With DFT-r2SCAN, we obtain for an O atom (bonded to 2 Ga and 1 Zn; 2.72 Å from the defect) at interstitial H (charge -1; as H on metal; nearest metals Zn at 1.6 Å, Zn at 1.8 Å, Ga at 2.8 Å, Ga at 2.9 Å and Ga at 3.1 Å) in amorphous Ga-Zn oxide (Ga:Zn = 1:2) (remark: not checked against measurements; a learned potential made the glass; usually not the lowest form at this charge; without the cell's charged background, about 0.2 eV higher per unit of positive charge; with the core hole its sign may differ) an initial-state O 1s core-level shift (CLS) from the mean O binding energy in the defect-free film of 0.21 eV and an O 1s binding energy shift without final-state effects, relative to the same atom in the absence of the defect of -0.26 eV.
With r²SCAN on HSE06 geometries, we obtain for Al_Zn–O_i in indium gallium zinc oxide in P2/m, monoclinic (Ga and Zn ordered in rows, charge 0, spin 1/2, about C1 symmetry, nucleus: O with 1 Al at 1.79 Å, 1 Ga at 1.82 Å and 1 O at 2.05 Å, part of the defect and with the most spin) (remark: this charge is never the stable one) a ¹⁷O quadrupolar coupling constant CQ of -7.99 MHz and a ∫(ρ↑ − ρ↓) dV over the atom's Voronoi cell of 0.506 electrons.
Calculations on adsorption system of HI on hydroxylated HfO2(-111) (monoclinic phase), 2.3 terminal and 2.3 bridging OH nm^-2 (molecular adsorption, coverage 0.76 nm⁻²) with rev-vdW-DF2//r²SCAN+rVV10 (remark: not checked against measurements; at best metastable, as a reacted form is lower in r2SCAN+rVV10) yield an Ead (negative values indicate attraction to the surface) of -0.46 eV.
With LAK on r²SCAN geometries, we obtain for a Ga atom (bonded to 5 O; 1.96 Å from the defect) at an O vacancy (charge +2; the missing O was bonded to 2 Ga and 1 Zn; nearest metals Ga at 2.0 Å, Zn at 2.4 Å, Ga at 2.9 Å, Ga at 3.0 Å and Ga at 3.1 Å) in Ga-Zn-O in the amorphous phase (Ga:Zn at. ratio 5:1) (remark: such values missed their lab check; a learned potential made the glass; includes a lasting rearrangement of the glass) a ⁷¹Ga quadrupolar coupling constant C_Q of -14.1 MHz.
Calculations on C2H3O2⁻ binding to [La(H2O)9]³⁺ in water (giving [La(C2H3O2)(H2O)8]²⁺ + H2O) (ligand, in any protonation state: acetate) with ωB97M-V/C-PCM//B3LYP-D4 with no outer waters (remark: the same calculation in ωB97M-V/SMD missed its lab check) yield a log₁₀ K_bind (25 °C) of 12.2.
Calculations on the band of the Si-O stretch of OH bonded to Si (mixed with the motion of the slab's own bonds; one mode per cell) at the reacting site before the step O-SiH3* + H2O → O-SiH2(OH)* + H2 (earlier: SiH3(NiPr2) binds at O-H and loses NiPr2 as HNiPr2) on hydroxylated (101) face of α-cristobalite SiO2 with 4.9 OH nm⁻² present as single silanols (1.6 nm² supercell) with r²SCAN+rVV10 (remark: not checked against measurements) yield an IR intensity per cell with the field normal to the surface of 22 km/mol.
With DFT-r2SCAN, we obtain for the Σ17 (530)[001] symmetric tilt grain boundary in CsCl-type IrAl (remark: not checked against measurements) a grain boundary energy (γgb) of 1.499 J/m2 and an excess volume per unit area of 0.42 angstrom.
Calculations on a bilayer of WSSe (S-W-Se from the bottom) on MoSe2 in AbA AbA stacking (sites lettered from the bottom, anions in capitals, strained to a common lattice) with optB86b-vdW (remark: not checked against measurements; sensitive to the choice of valence shells) yield a total energy minus that of the AbA BcB stacking sequence of 75.41 meV per unit cell and a vertical separation between the closest atomic planes of neighboring layers of 3.715 angstrom.